First-principles data

At the r2SCAN level, ordered Zn₀.₈₇₅Hg₀.₁₂₅Se₀.₈₇₅Te₀.₁₂₅ in P3m1 (-2% uniaxial strain along [0001]) shows a cell volume per atom of 24 A^3/atom.